DFT results

| Crystal | Symmetry | System | Method | Surface energy [J/m2] |
|---|---|---|---|---|
| Tl2AlInSe4 | I-42m | (100) surface, 12.0 Å film | r2SCAN | 0.20 |